ordered Ca₃Sn₀.₅Ge₀.₅O [#225] / PBEsol+D3 / ΔH_mix relative to Ca₃SnO (Pm-3m) and Ca₃GeO (Pm-3m): 4.153 meV atom⁻¹ / max. Γ phonon freq. (computed cell): 386.8 cm^-1